SevenNet-0 (machine-learned potential) gives the neutral N vacancy (V<sub>N</sub>) in triiron nitride (P6<sub>3</sub>22) (supercell of 24 atoms, under nitrogen-rich conditions) an energy of formation of 1.0 eV.

PBEsol gives a neutral Sr self-interstitial (Sr<sub>i</sub>) in strontium digermanide (P-3m1) (supercell of 27 atoms, under germanium-rich conditions) an energy of formation of 4.7 eV.